1. HgPt₂Se₃ (space group P3̄m1, #164), geometry optimized at the r²SCAN level: r2SCAN+SOC average carrier speed at the Fermi level 4.91 ×10⁵ m/s
2. the gas-phase dissociation MgBr → Mg + Br: r2SCAN-D4//ωB97X-D3(BJ) (remark: not checked against measurements) bond dissociation energy D_0 2.96 eV
3. gas-phase reaction BiH2(NHMe) → BiH + MeNH2: ωB97M(2)//PBE0-D3(BJ) (remark: not checked against measurements; spin-orbit coupling is treated only roughly) reaction enthalpy at 298 K -18.7 kJ/mol
4. splitting of adsorbed Ta(NH)F₂ into adsorbed Ta(NH)F and one fluorine adatom on the nitrogen-terminated (101̄1) plane of epsilon-phase TaN: rev-vdW-DF2 (remark: this method missed its lab check; an earlier saddle may be higher) activation energy from the adsorbed reactant 0.61 eV
5. MoSi₂(110) surface step HCN(a) → CN(a) + H(a) (tetragonal phase, Mo/Si-terminated): harmonic transition-state theory on optB88-vdW//rev-vdW-DF2 (remark: the same calculation in rev-vdW-DF2 missed its lab check on barriers; a much lower path may exist) log10(kf/s⁻¹) at 200 °C -1.4, log10(kf/s⁻¹) at 300 °C 1.4, log10(kf/s⁻¹) at 400 °C 3.3, log10 of the reverse rate constant in s⁻¹ at 300 °C, per site at unit coverages 7.4, log₁₀ of the surface reaction probability per collision from the gas phase at 300 °C 0.0
6. gas-phase reaction SiCl(OMe)3 → SiCl(OMe)2 + OMe: r2SCAN-D4//PBE0-D3(BJ) (remark: not checked against measurements) bond-breaking enthalpy at 298 K 473.3 kJ/mol
7. dissociation of adsorbed CH₃CH₂CH₂ into adsorbed CH₃CH₂CH and H on the Ni/Si-terminated NiSi(111) surface: RPBE//rev-vdW-DF2 (remark: the barrier may be too low, as DFT didn't follow the whole path) activation energy from the adsorbed reactant 1.47 eV
8. gaseous HfCl2(OEt), name: dichloro(ethoxo)hafnium: ωB97M-V//ωB97X-D3(BJ) Hf 5d weight in the excess-electron MO of the relaxed anion 48 %, Hf 6s weight in the excess-electron MO of the relaxed anion 44 %, share of the attached electron's orbital in the relaxed anion not accounted for by the isolated atoms' occupied shells 6 %, √⟨r²⟩ of the excess-electron orbital at the anion's equilibrium structure 2.1 Å
9. one Rh atom on free-standing pristine monolayer 1T-SnS2: r2SCAN+rVV10 (remark: this method missed its lab check) Eb at the lowest-energy site, relative to the free atom (positive = bound) 4.63 eV, ΔETS for atom permeation, referenced to the gas-phase atom -2.63 eV, most favourable site energy per Rh atom relative to bulk Rh 1.15 eV, saddle-point energy for Rh permeation through the sheet, relative to bulk Rh 3.16 eV
10. loss of one H atom from adsorbed H₂O to the Rh(111) surface, leaving OH* and H*, at an oxygen precoverage of 7.9 atoms per nm², slab cell with a surface area of 1.01 nm²: RPBE//rev-vdW-DF2 (remark: the layer rearranges into a higher form than its reference, and a lower one may exist; the barrier may be too high, as the path starts above the reactants' lowest state; the search may have missed a lower arrangement of the layer) activation energy from the adsorbed reactant 2.12 eV, reverse reaction barrier with respect to separately adsorbed products 0.90 eV
11. Ruddlesden-Popper Ba2ZrO4, (001) film at -2% biaxial strain, space group I4/mmm, the ideal Ruddlesden-Popper cell's axes a ≤ b: PBEsol (remark: the same calculation in PBEsol on the r2SCAN+rVV10 structure missed its lab check; its symmetry isn't settled) optical dielectric constant along the a axis 4.56, clamped-ion permittivity along the b axis 4.56, electronic (ion-clamped) permittivity along c 4.63
12. Cl/Si(100)-(2×1) at one Cl per dimer atom, reaction Cl* + SiHCl3 → H* + SiCl4, in-plane cell area 1.18 nm²: HSE06-D3(BJ)//r2SCAN+rVV10 (remark: r2SCAN+rVV10 missed its lab check on barriers) surface reaction barrier starting from the adsorbed state 1.90 eV, apparent activation energy relative to the separated reactants 1.57 eV
13. wurtzite Zn₀.₆₇Mg₀.₃₃O with germanium substituted on 2.08% of cation sites and a compensating cation-vacancy concentration of 2.08% of cation sites, zero external stress, single Zn₃₀Mg₁₆GeO₄₈ SQS cell, concerted ferroelectric switching via layered hexagonal geometry: HSE06 on r2SCAN+rVV10 geometries (remark: not checked against measurements) ferroelectric switching barrier 56.1 meV per formula unit
14. a-SiO₂ functionalized with OH at 4.1 groups/nm², C atom (bonded to 3 H and N; one of 4 alike) of intact adsorbed Hf(NEtMe)4, 0.69 nm⁻² coverage: HSE06 ΔSCF on r2SCAN+rVV10 geometries (remark: not checked against measurements; one small patch, and a learned potential made the glass; the surface is metastable, as it has a lower form; at best metastable, as a reacted form is lower) C 1s core-level shift relative to C bonded to 3 H and one N in gas-phase Hf(NEtMe)4 0.10 eV
15. Ir_3 cluster on the clean m-HfO₂(1̄11) surface, lowest-energy 3D or upright configuration: r2SCAN+rVV10 shortest Ir-Ir internuclear distance in the cluster 2.31 Å, min. distance to a surface oxygen atom 2.07 Å, net atomic charge summed over the cluster, Bader method -0.09 e, net Hirshfeld spin moment of the cluster 1.0 μB, energy to detach the cluster from the support with its shape held frozen (positive if bound) 6.32 eV
16. amorphous InGaZnO₄ with a low mass density of 4.75 g cm⁻³, O atom (bonded to 2 In and 2 Zn at 1.99 to 2.19 Å), defect-free quenched configuration #6: r2SCAN (remark: such values missed their lab check; a learned potential made the glass) ¹⁷O C_Q -2.01 MHz, EFG tensor asymmetry 0.49
17. dissociation of adsorbed CH₃NH₂ into adsorbed CH₂NH₂ and H on Cu(111): optB88-vdW//rev-vdW-DF2 (remark: not checked against measurements) energy of reaction with all species adsorbed separately 0.99 eV
18. La₂Te₅ (space group Cmcm, #63), crystal structure from r2SCAN, cell edges a, c, b in order of increasing length: HSE06 (remark: without dispersion, so weakly bound layers or chains may lie too far apart) G/A (ballistic) across (111) 0.346 ×10¹⁵ S/m²
19. Si2N2O (space group Cmc21), C on N's site next to C on N's site, charge +1, spin 1/2, about C1 symmetry, nucleus: Si with 1 O at 1.61 Å, 2 N at 1.72 Å and 1 C at 1.87 Å, 1.87 Å from the atom with the most spin: PBEsol on HSE06 geometries (remark: this charge is never the stable one) spin-up minus spin-down electron count in the atom's Voronoi cell 0.008 electrons
20. TiN (space group Fm-3m): PBEsol on rescaled r2SCAN geometries (remark: not checked against measurements) bulk ballistic conductance per unit area along [001] at room temperature 1.13 ×10¹⁵ S/m²
21. the gas-phase reaction GaMe2(OiPr) + HF → GaMeF(OiPr) + CH4: PBE0-D3(BJ) (remark: not checked against measurements; the barrier from the reactants' complex may be much higher) enthalpy of activation at 298 K (one step, relative to separated reactants) 25.3 kJ/mol, ΔS_act at 298 K, 1 bar (one step, reactants at infinite separation) -149 J/(mol K)
22. Si(110) surface with its remaining dangling bonds terminated by H, reaction Ge2H6(g) → GeH3* + GeH3* (dissociative adsorption) at two bonded surface atoms (bare Ge and bare Ge), in-plane supercell area 1.25 nm²: transition-state theory on HSE06-D3(BJ)//r2SCAN+rVV10 with a ωB97M-V cluster correction (remark: r2SCAN+rVV10 missed its lab check on barriers) log₁₀ of the rate of crossing the barrier from the gas, per free site, in s⁻¹, at p = 1 Torr and T = 400 °C -1.3, log₁₀ of the rate of crossing the barrier from the gas, per free site, in s⁻¹, at p = 1 Torr and T = 600 °C -0.6, log₁₀ of the rate of crossing the barrier from the gas, per free site, in s⁻¹, at p = 1 Torr and T = 800 °C -0.1, log₁₀ of the rate of crossing the barrier from the gas, per free site, in s⁻¹, at p = 1 Torr and T = 1000 °C 0.3, log k (base 10, s⁻¹) referenced to the adsorbed state, T = 400 °C 6.1, log k (base 10, s⁻¹) referenced to the adsorbed state, T = 600 °C 7.5
23. gaseous tris(dimethylamido)aluminium dimer ([Al(NMe2)3]2), N atom (bonded to 2 C and 2 Al; one of 2 alike), single molecule in vacuum: r2SCAN on r2SCAN+rVV10 geometries Bader charge on N in the ground state -1.54 e, atoms-in-molecules (AIM) charge on N with the core vacancy present and its charge counted -1.34 e
24. isolated neutral Cr–Au atom pair, unrestricted formalism, lowest electronic state obtained: scalar-relativistic r2SCAN ⟨S²⟩ value at R = 0.3 Å 0.76, ⟨S²⟩ value at R = 0.35 Å 0.75, ⟨S²⟩ value at R = 0.4 Å 3.76, ⟨S²⟩ value at R = 0.45 Å 3.76, ⟨S²⟩ value at R = 0.5 Å 3.76, ⟨S²⟩ value at R = 0.6 Å 3.77
25. MnCl2(10-14), top Mn atom (originally bonded to 5 Cl) carrying 2 CO, 1.58 nm² cell: r2SCAN+rVV10 (remark: a state may be metastable) Mn Bader charge 1.45 e, Σq_Bader over the ligands -0.04 e, displacement of the Mn atom away from the surface 0.35 Å, shortest Mn–surface bond length 2.47 Å, number of surface bonds retained by the Mn atom 4
26. the reaction AlH2F* → AlH2* + F* on Al-terminated Al3Ti(110): harmonic transition-state theory on RPBE//rev-vdW-DF2 log10(kf/s⁻¹) at 200 °C 7.6, log10(kf/s⁻¹) at 300 °C 8.5, log10(kf/s⁻¹) at 400 °C 9.2, log10 of the reverse rate constant in s⁻¹ at 300 °C, per site at unit coverages 11.6, log₁₀ of the surface reaction probability per collision from the gas phase at 300 °C 0.0
27. non-crystalline In–Ga–Zn oxide with [In]:[Ga]:[Zn] = 3:1:1, Ga atom (with a share of the trapped electrons; neighbours O at 1.86, 1.89 and 1.94 Å; nearest metal In at 2.71 Å; 1.7 Å from the defect) at an O vacancy (charge 0; the missing O was bonded to 3 In and 1 Ga; nearest metals In at 1.7 Å, Ga at 1.7 Å, In at 2.6 Å, In at 2.8 Å and In at 3.5 Å): r2SCAN (remark: not checked against measurements; a learned potential made the glass; with the core hole its sign may differ) initial-state ΔBE(Ga 1s) vs. the Ga mean in the defect-free film 0.16 eV, initial-state Ga 1s core-level binding energy shift relative to the same atom in the defect-free structure 0.39 eV
28. gas-phase electron-impact dissociative ionization e + Ru(CO)₄(OH₂) → Ru(CO)₃(OH₂)⁺ + CO + 2e: ωB97M-V//ωB97X-D3(BJ) (remark: not checked against measurements; far from the other functionals) 0 K thermochemical limit for the reaction 7.60 eV
29. ZnH⁻ formation by electron attachment to gas-phase ZnHI with loss of a neutral iodine atom: CCSD(T)//ωB97X-D3(BJ) (remark: not checked against measurements) 0 K thermochemical limit for the reaction 2.60 eV
30. polar orthorhombic (Pca21) ZrO2 with Sc on 12.5% of the cation sites and Nb on 12.5% of the cation sites, stress-free, one quasi-random Zr24Sc4Nb4O64 cell, uniform polarization reversal with oxygen crossing the cation planes, through Pbcm: r2SCAN (remark: not checked against measurements) ferroelectric switching barrier 130.4 meV per formula unit, total energy change on polarization reversal with the dopant configuration frozen 1.4 meV per formula unit, c-axis spontaneous polarization, half the polarization change on switching 68.7 μC cm⁻²
31. the gas-phase reaction Rh(hfac)(C2H4)2 → Rh(C2H4)2 + hfac, hfac: hexafluoroacetylacetonato: a collision-limit estimate on ωB97M-V//PBE0-D3(BJ) (remark: not checked against measurements; unsure, as CCSD(T) disagrees) log10 of the upper-bound first-order rate constant (s⁻¹) in the high-pressure limit at 200 °C -21.1, log10 of the upper-bound first-order rate constant (s⁻¹) in the high-pressure limit at 300 °C -13.6, log10 of the upper-bound first-order rate constant (s⁻¹) in the high-pressure limit at 400 °C -8.4
32. the reaction CH3CH2C* → CH3CHC* + H* on Al-terminated θ-CuAl2(001): r2SCAN+rVV10//rev-vdW-DF2 (remark: the same calculation in rev-vdW-DF2 missed its lab check; the surface itself rearranges) activation energy from the adsorbed reactant 1.24 eV